DFT results

Sc2CuGa3 (P3m1), (11-20) surface, 10.5 Å film
functional: DFT (r2SCAN)
mean nearest-neighbour distance: 2.584 Å
film thickness measured between the outermost atomic centers: 8.890 Å
smallest interatomic separation: 2.444 Å

MnZnF$_{4}$ (010) surface (P2$_{1}$/c), 9.6 Å thick film
functional: hybrid DFT (HSE06)
remark: not the ground state
mean nearest-neighbour distance: 2.022 Å
film thickness measured between the outermost atomic centers: 9.320 Å
smallest interatomic separation: 1.938 Å

HgZn2S3 (P3m1), (11-20) surface, 3.9 Å film
functional: hybrid DFT (HSE06)
mean nearest-neighbour distance: 2.297 Å
film thickness measured between the outermost atomic centers: 2.589 Å
smallest interatomic separation: 2.257 Å

EuIn$_{4}$, thin (110)-oriented layer, thickness of about 9 Å, with substitution of the outermost In by Sn
functional: DFT-PBEsol
mean nearest-neighbour distance: 2.988 Å
vertical height h between the lowest and highest atoms: 7.927 Å
distance from a substituent to the closest unsubstituted atom of the slab: 2.892 Å